- Ru (0001), bare, tetrakis(dimethylamido)hafnium adsorbed on a full inhibitor layer of 1,3-diisopropylimidazol-2-ylidene (bound by IiPr → C9H15N2* + ½ H2; 1.9 per nm²), less one molecule per cell,, 1.57 nm² of surface per supercell: r²SCAN+rVV10 (remark: not checked against measurements; it binds more strongly between the inhibitors) adsorption energy of the intact molecule, negative when bound -1.23 eV
- a-HfO2 with a surface OH coverage of 6.7 per nm², trimethylgallium adsorbed on a full inhibitor layer of aniline (bound by aniline + OH* → C6H6N* + H2O; 4.2 per nm²), 1.19 nm² surface unit cell, gas-phase pressure of 10 Pa: transition-state theory on r²SCAN+rVV10 (remark: not checked against measurements; one patch of a glass that a learned potential made; with estimated vibrations) log10(θ) at adsorption-desorption equilibrium for the intact molecule, 250 °C, reactions ignored -7.4
- bare TiN(100) slab, reaction Ru(cymene)(chd) → Ru(cymene)* + chd* (Ru(cymene)(chd) = (1,3-cyclohexadiene)(p-cymene)ruthenium) at a full inhibitor layer of acetic acid (bound by AcOH → C2H3O2* + ½ H2; 5.6 per nm²), less one molecule per cell,, 1.78 nm² of surface per supercell: r²SCAN+rVV10 (remark: not checked against measurements; from a constrained structure, not a true saddle) ΔE‡ relative to the separated reactants 4.30 eV, ΔE‡ (from the adsorbed state) 5.40 eV
- W (110), bare, reaction Hf(NMe2)4 → C8H23HfN4* + H* (by C-H scission; Hf(NMe2)4 = tetrakis(dimethylamido)hafnium) at a full inhibitor layer of 1-hexene (bound by BuCHCH2 → C6H11* + ½ H2; 3.4 per nm²), less one molecule per cell,, 1.48 nm² surface unit cell, gas-phase pressure of 10 Pa: transition-state theory on optB88-vdW//r²SCAN+rVV10 (remark: not checked against measurements; with estimated vibrations) activation energy of the reaction from the adsorbed state, from the local Arrhenius slope at 250 °C 0.88 eV, log10(k/s⁻¹) from the adsorbed state at 250 °C 0.1, log10 of the reverse rate constant in s⁻¹ at 250 °C 6.3, log10 of the reaction probability at 250 °C -9.0
- (101) surface of α-cristobalite SiO2 with 4.9 single Si-OH groups per nm², (1-ethyl-1,4-cyclohexadiene)(ethylbenzene)ruthenium adsorbed, 1.63 nm² of surface per supercell: HSE06-D3(BJ)//r²SCAN+rVV10 (remark: not checked against measurements) adsorption energy of the intact molecule, negative when bound -1.07 eV
- Cu (100), bare, bis(ethylcyclopentadienyl)ruthenium adsorbed, 1.01 nm² of surface per supercell: transition-state theory on optB88-vdW//r²SCAN+rVV10 (remark: not checked against measurements; crowded by its periodic images) Arrhenius desorption activation energy of the intact molecule at 250 °C 0.97 eV, log10 of the rate coefficient for molecular desorption in s⁻¹ at 150 °C 5.5, log10 of the rate coefficient for molecular desorption in s⁻¹ at 250 °C 7.8, log10 of the rate coefficient for molecular desorption in s⁻¹ at 350 °C 9.2, log10 of the rate coefficient for molecular desorption in s⁻¹ at 450 °C 10.3